compound; case; theory; remark; energy required to fully detach neutral Cl without re-optimisation of any atomic positions [eV]
pristine Si(100) in the p(2×2) buckled-dimer reconstruction after an uptake of 0.8 HCl nm⁻²; recoil ejection of Cl from the surface, outermost Cl atom with 1 Cl-Si bond to the surface, recoil along the outward surface normal, 1.18 nm² cell, 0 K; PBEsol on r2SCAN geometries; the same calculation in r2SCAN missed its lab check on differences between elements' cohesive energies; 4.35